Computed values

Within r²SCAN+rVV10, tricarbonyl(trimethylenemethane)ruthenium adsorbed on a full inhibitor layer of 1,3-diisopropylimidazol-2-ylidene (bound by IiPr → C9H15N2* + ½ H2; 1.9 per nm²), less one molecule per cell, on bare Ru(0001) slab (surface cell area 1.57 nm²) is found to have a shortest carbon–ruthenium distance, from the molecule to the surface of 1.98 Å, a vertical distance of the precursor's Ru above the undisturbed layer's highest heavy atom of -1.8 Å and a net Bader charge of the adsorbed molecule of -1.65 e.